| Formula | Space group | Theory | Result |
|---|---|---|---|
| AuK5O2 | Cmcm | r2SCAN+rVV10 | potassium 3p occupation number per atom 6.0; occupied K 3p band center relative to the valence band maximum -13.49 eV; gold 5d occupation number per atom 9.9; occupied Au 5d band center relative to the valence band maximum -3.26 eV; oxygen 2p occupation number per atom 5.3; occupied O 2p band center relative to the valence band maximum -0.28 eV |
| SnLa2O2S3 | Pnma | r²SCAN | lanthanum 5d occupation number per atom 1.3; occupied La 5d band center relative to the valence band maximum -2.31 eV; lanthanum 4f occupation number per atom 0.2; occupied La 4f band center relative to the valence band maximum -1.43 eV; tin 5s occupation number per atom 1.2; occupied Sn 5s band center relative to the valence band maximum -8.09 eV |
| PdYbH3 | Pm-3m | r²SCAN | ytterbium 5d occupation number per atom 1.7; occupied Yb 5d band centre relative to E_F -4.97 eV; ytterbium 4f occupation number per atom 13.8; occupied Yb 4f band centre relative to E_F -0.28 eV; palladium 4d occupation number per atom 9.3; occupied Pd 4d band centre relative to E_F -4.37 eV |
| GaPt6Fe5 | Immm | r²SCAN | gallium 4p occupation number per atom 2.5; occupied Ga 4p band centre relative to E_F -4.77 eV |
| Ru3Cu2O8 | C2/m | r2SCAN+U | copper 3d occupation number per atom 9.3; occupied Cu 3d band center relative to the valence band maximum -3.92 eV; ruthenium 4d occupation number per atom 5.9; occupied Ru 4d band center relative to the valence band maximum -3.88 eV; oxygen 2p occupation number per atom 4.9; occupied O 2p band center relative to the valence band maximum -4.81 eV |
| Co2Pt2GeSi | P4mm | r²SCAN | germanium 4p occupation number per atom 3.0; occupied Ge 4p band centre relative to E_F -4.80 eV; silicon 3p occupation number per atom 2.9; occupied Si 3p band centre relative to E_F -5.12 eV |
| VAm2MgO6 | C2/m | r2SCAN+U | americium 6d occupation number per atom 1.2; occupied Am 6d band center relative to the valence band maximum -4.64 eV; americium 5f occupation number per atom 6.2; occupied Am 5f band center relative to the valence band maximum -0.96 eV; vanadium 3d occupation number per atom 2.9; occupied V 3d band center relative to the valence band maximum -4.06 eV |
| C15H10MnO7 | C2/c | r2SCAN+rVV10 | oxygen 2p occupation number per atom 4.8; occupied O 2p band center relative to the valence band maximum -4.98 eV |
| AlGaAg | C2/m | r²SCAN | silver 4d occupation number per atom 9.8; occupied Ag 4d band centre relative to E_F -5.58 eV; gallium 4s occupation number per atom 1.2; occupied Ga 4s band centre relative to E_F -6.00 eV; gallium 4p occupation number per atom 2.1; occupied Ga 4p band centre relative to E_F -4.04 eV |
| Pt2AlSn | P21/m | r²SCAN | tin 5p occupation number per atom 2.5; occupied Sn 5p band centre relative to E_F -3.89 eV |
| SrIn4Ga | Cmcm | r²SCAN | indium 5s occupation number per atom 1.3; occupied In 5s band centre relative to E_F -5.02 eV; indium 5p occupation number per atom 1.9; occupied In 5p band centre relative to E_F -3.24 eV; gallium 4s occupation number per atom 1.2; occupied Ga 4s band centre relative to E_F -6.26 eV |
| Y2B4C | Immm | r²SCAN | yttrium 4d occupation number per atom 1.9; occupied Y 4d band centre relative to E_F -3.36 eV; boron 2p occupation number per atom 2.4; occupied B 2p band centre relative to E_F -3.95 eV; carbon 2p occupation number per atom 3.3; occupied C 2p band centre relative to E_F -4.68 eV |
| Ag3IrMg4 | P4/mmm | r²SCAN | iridium 5d occupation number per atom 8.7; occupied Ir 5d band centre relative to E_F -2.16 eV; silver 4d occupation number per atom 9.9; occupied Ag 4d band centre relative to E_F -5.37 eV |
| PbAgK2Br6 | P2_1/c | r2SCAN+rVV10 | potassium 3p occupation number per atom 6.0; occupied K 3p band centre relative to E_F -12.70 eV; silver 4d occupation number per atom 9.7; occupied Ag 4d band centre relative to E_F -3.05 eV; lead 6s occupation number per atom 1.8; occupied Pb 6s band centre relative to E_F -7.09 eV |
| Sc3Au2Al4 | C2/m | r²SCAN | scandium 3d occupation number per atom 1.9; occupied Sc 3d band centre relative to E_F -1.98 eV; gold 5d occupation number per atom 9.5; occupied Au 5d band centre relative to E_F -5.49 eV; aluminum 3p occupation number per atom 2.5; occupied Al 3p band centre relative to E_F -3.04 eV |
| Pt4Y2GeSi3 | P-4m2 | r²SCAN | germanium 4p occupation number per atom 2.9; occupied Ge 4p band centre relative to E_F -4.49 eV; silicon 3p occupation number per atom 2.9; occupied Si 3p band centre relative to E_F -4.35 eV |
| ordered W0.5Mo0.5Ge2 | P4/mmm | r²SCAN | tungsten 5d occupation number per atom 5.3; occupied W 5d band centre relative to E_F -2.88 eV; molybdenum 4d occupation number per atom 5.6; occupied Mo 4d band centre relative to E_F -2.69 eV; germanium 4s occupation number per atom 1.3; occupied Ge 4s band centre relative to E_F -9.13 eV |
| C13H14N6O3 | P-1 | r2SCAN+rVV10 | carbon 2p occupation number per atom 2.8; occupied C 2p band center relative to the valence band maximum -4.53 eV; hydrogen 1s occupation number per atom 0.7; occupied H 1s band center relative to the valence band maximum -4.87 eV; oxygen 2p occupation number per atom 4.5; occupied O 2p band center relative to the valence band maximum -3.75 eV |
| Ag7Pd5Sr | Imm2 | r²SCAN | palladium 4d occupation number per atom 9.5; occupied Pd 4d band centre relative to E_F -2.33 eV; silver 4d occupation number per atom 9.9; occupied Ag 4d band centre relative to E_F -4.54 eV |
| CuEuO2 | R-3m | r2SCAN+U | oxygen 2p occupation number per atom 4.9; occupied O 2p band centre relative to E_F -3.39 eV |
| CsMg2In2Cl7 | R32 | r2SCAN+rVV10 | cesium 5p occupation number per atom 6.0; occupied Cs 5p band center relative to the valence band maximum -6.98 eV; indium 5s occupation number per atom 1.9; occupied In 5s band center relative to the valence band maximum -1.92 eV; indium 5p occupation number per atom 0.9; chlorine 3p occupation number per atom 5.7 |
| HoNi2B2C (holmium nickel borocarbide) | I4/mmm | r²SCAN | holmium 5d occupation number per atom 2.0; occupied Ho 5d band centre relative to E_F -4.15 eV; nickel 3d occupation number per atom 8.8; occupied Ni 3d band centre relative to E_F -2.64 eV; boron 2p occupation number per atom 2.6; occupied B 2p band centre relative to E_F -4.98 eV |
| PuTl2Te2O8 | P-1 | r2SCAN+rVV10 | plutonium 5f occupation number per atom 4.8; occupied Pu 5f band center relative to the valence band maximum -2.03 eV; tellurium 5s occupation number per atom 1.3; occupied Te 5s band center relative to the valence band maximum -8.36 eV; tellurium 5p occupation number per atom 1.9; occupied Te 5p band center relative to the valence band maximum -4.20 eV |
| C11H9Cl2NO6 | P-1 | r2SCAN+rVV10 | carbon 2p occupation number per atom 2.4; occupied C 2p band center relative to the valence band maximum -5.69 eV; hydrogen 1s occupation number per atom 0.5; occupied H 1s band center relative to the valence band maximum -7.10 eV; oxygen 2p occupation number per atom 4.6; occupied O 2p band center relative to the valence band maximum -4.41 eV |
| Zn3IrSr | C2/m | r²SCAN | iridium 5d occupation number per atom 8.7; occupied Ir 5d band centre relative to E_F -2.41 eV; zinc 3d occupation number per atom 10; occupied Zn 3d band centre relative to E_F -7.47 eV |
| KAgZnCl5 | C2/c | r2SCAN+rVV10 | chlorine 3p occupation number per atom 5.6; occupied Cl 3p band center relative to the valence band maximum -2.02 eV |
| Y2ScRuGa3Ge2 | Amm2 | r²SCAN | gallium 4s occupation number per atom 1.1; occupied Ga 4s band centre relative to E_F -6.78 eV; gallium 4p occupation number per atom 2.2; occupied Ga 4p band centre relative to E_F -3.39 eV; germanium 4s occupation number per atom 1.3; occupied Ge 4s band centre relative to E_F -8.90 eV |
| Hf8C3P2N3 | P-3m1 | r²SCAN | hafnium 5d occupation number per atom 2.7; occupied Hf 5d band centre relative to E_F -3.94 eV; carbon 2p occupation number per atom 3.4; occupied C 2p band centre relative to E_F -3.35 eV; phosphorus 3p occupation number per atom 3.8; occupied P 3p band centre relative to E_F -3.65 eV |
| Na2RbB6O10Br | Pnma | r²SCAN | rubidium 4p occupation number per atom 6.0; occupied Rb 4p band center relative to the valence band maximum -8.68 eV; boron 2p occupation number per atom 1.1; occupied B 2p band center relative to the valence band maximum -5.28 eV; oxygen 2p occupation number per atom 4.9; occupied O 2p band center relative to the valence band maximum -3.18 eV |
| InMgSi | P2_1/m | r²SCAN | indium 5s occupation number per atom 1.3; occupied In 5s band centre relative to E_F -5.32 eV; indium 5p occupation number per atom 2.2; occupied In 5p band centre relative to E_F -3.23 eV; silicon 3p occupation number per atom 3.3; occupied Si 3p band centre relative to E_F -3.69 eV |
| Cu2Zr2GeSiAs2 | P-4m2 | r²SCAN | arsenic 4p occupation number per atom 3.9; occupied As 4p band centre relative to E_F -4.29 eV |
| Bi2InZr6 | P-62m | r²SCAN | zirconium 4d occupation number per atom 3.1; occupied Zr 4d band centre relative to E_F -1.51 eV; indium 5s occupation number per atom 1.1; occupied In 5s band centre relative to E_F -6.23 eV; indium 5p occupation number per atom 2.5; occupied In 5p band centre relative to E_F -2.06 eV |